DFT results

amorphous indium-zinc oxide (5:1 In:Zn), In atom (bonded to 6 O; 2.57 Å from the defect) at interstitial H (charge -1; as a hydroxyl; nearest metals Zn at 2.2 Å, In at 2.3 Å, In at 2.6 Å, In at 2.8 Å and In at 3.4 Å) | LAK on r2SCAN geometries (remark: such values missed their lab check, which had only other elements; a learned potential made the glass; it may ionize in a larger cell; metals trap two of the electrons, and in HSE06 such forms are almost never as stable as charge +1) | ¹¹⁵In quadrupole coupling C_Q (eQV_zz/h) 233 MHz
amorphous indium-gallium oxide (2:1 In:Ga), In atom (bonded to 6 O at 2.11 to 2.32 Å), defect-free, quenched sample 4 | DFT (r2SCAN) (remark: such values missed their lab check, which had only other elements; a learned potential made the glass) | ¹¹⁵In quadrupole coupling C_Q (eQV_zz/h) 205 MHz | asymmetry parameter of the nuclear quadrupole interaction 0.80
amorphous indium gallium zinc oxide with an atomic ratio of In:Ga:Zn = 3:1:1, In atom (bonded to 4 O; to 5 O without the defect; 3.49 Å from the defect) at an O vacancy holding two H (charge +2; as one H on metal and a hydroxyl; the missing O was bonded to 2 In and 1 Ga; nearest metals Ga at 1.7 Å, In at 2.3 Å, In at 2.9 Å, In at 3.3 Å and Zn at 3.4 Å) | HSE06 on r2SCAN geometries (remark: such values missed their lab check, which had only other elements; a learned potential made the glass; includes a lasting rearrangement of the glass) | ¹¹⁵In quadrupole coupling C_Q (eQV_zz/h) -291 MHz
amorphous In-Ga-Zn oxide (In:Ga:Zn = 3:2:1), In atom (bonded to 6 O; 3.83 Å from the defect) at an O vacancy holding one H (charge +1; as H on metal; the missing O was bonded to 2 In and 1 Ga; nearest metals In at 1.9 Å, In at 2.1 Å, Ga at 2.7 Å, Ga at 3.1 Å and Ga at 3.4 Å) | HSE06 on r2SCAN geometries (remark: such values missed their lab check, which had only other elements; a learned potential made the glass) | ¹¹⁵In quadrupole coupling C_Q (eQV_zz/h) -139 MHz